First-principles data

Within r²SCAN+rVV10 shifted to the HSE06 gap, monoclinic Tl3Pm2ErTe6 in C2/m, #12 is found to have a zero-frequency electronic refractive index of 3.02, a clamped-ion dielectric permittivity ε(∞) of 9.11, a refractive index at a wavelength of 589 nm of 3.57, a Δn (long-wavelength limit) of 0.041, an optical birefringence at 589 nm of 0.030 and a photon energy hν at the 1 per micron onset of direct absorption of 2.21 eV. CuPt-type In0.5Ga0.5P was studied in r²SCAN shifted to the HSE06 gap, where its zero-frequency electronic refractive index equals 3.02, its clamped-ion dielectric permittivity ε(∞) equals 9.09, its refractive index at a wavelength of 589 nm equals 3.36, its Δn (long-wavelength limit) equals 0.017, its optical birefringence at 589 nm equals 0.050 and its photon energy hν at the 1 per micron onset of direct absorption equals 1.66 eV.